- palladium silver telluride PdAg2Te in Cmcm: PBEsol (remark: without LO-TO splitting) highest Γ-point phonon frequency 223 cm^-1
- Ba-Pt-Hg-Sn compound Ba2Pt3HgSn4 in P-4m2: r²SCAN+D3(BJ)+SOC (remark: doubtful) D(E) averaged from about 0.2 eV below to about 0.2 eV above E_F 0.413 states/eV per atom
- V2Nb2S5Se3 in Pm: PBEsol+DMFT long-time d-shell moment in the paramagnet (maximum over sites) 0.794 μB, largest unscreened (instantaneous) d-shell local moment 1.950 μB, QP mass enhancement 1.533
- SnS2, sheet, +2.4% biaxial strain in its plane: LDA E_vac − E_VBM 7.1 eV
- Ge3Si6C in R3m, under biaxial strain of +1% in the (0001) plane: r²SCAN length of lattice vector a 3.798 Å, c 46.06 Å, D_calc 3.449 g/cm³, nearest-neighbor distance averaged over all atoms 2.250 Å, smallest first-neighbour distance of silicon 1.909 Å, largest Si–ligand distance in the first coordination shell 2.391 Å
- magnesium aluminate (MgAl2O4) in R3m, -1.2% uniaxial strain parallel to [11-20]: HSEsol calculated smallest direct gap 6.733 eV, total energy per atom referenced to zero strain 1.250 meV per atom, uniaxial stress σ (positive in tension) -3.631 GPa
- Pb5Ge4Si7 in Pm: BLYP D(E) averaged from about 0.4 eV below to about 0.4 eV above E_F 0.219 states/eV per atom
- cobalt disilicide (CoSi2) in C2/m, at the lattice parameters of CoGe2: HSE03 calculated bandgap energy 0.0 eV
- C10H24Cu2N4O8 in P-1, at 2 GPa: MVS (remark: not the ground state) calculated smallest direct gap 0.384 eV
- magnesium aluminum silicide Mg2AlSi2 in Immm, +0.8% uniaxial strain parallel to [010]: v2-sregTM D(E) averaged from about 0.2 eV below to about 0.2 eV above E_F 0.342 states/eV per atom
- C14H14N4O4 in P-1: rVV10 (remark: without LO-TO splitting) highest Γ-point phonon frequency 3132 cm^-1
- calcium nickel oxide CaNiO2 in P4/mmm: LDA D(E) averaged from about 0.2 eV below to about 0.2 eV above E_F 0.703 states/eV per atom, spin polarization around the Fermi energy -43.56 %
- NbTiSe4 in Cmmm: r²SCAN formation enthalpy -1.0 eV atom⁻¹
- ScAsRu2O6 in C2/m: MACE-MPA-0 (machine-learned potential) (remark: without LO-TO splitting) highest Γ-point phonon frequency 979 cm^-1
- TiPt7 in P-6m2: PET-OMat-S (machine-learned potential) Hill shear modulus 62.42 GPa, polycrystalline Young's modulus (Hill) 172.1 GPa, C11 325.5 GPa, C12 199.5 GPa, C13 179.9 GPa, C33 349.4 GPa
- NiAsO2 in P1, moments aligned ferromagnetically: HSE06 maximum site-projected spin moment 1.711 μB